Simulation summary

Q: What does HSE06+D3(BJ) give for VZrHfSe$_{6}$ [R3] (on the lattice of HfZrVS6)?
A: The maximum local spin moment is 1.704 Bohr magnetons.

Q: What does HSE06+D3(BJ) give for Ca3Fe2O5Br2 [I4/mmm] (-4.5% biaxial strain in the (001) plane) (remark: doubtful: the k-mesh, or the interpolation on it, may be too coarse)?
A: The maximum local spin moment is 4.132 Bohr magnetons.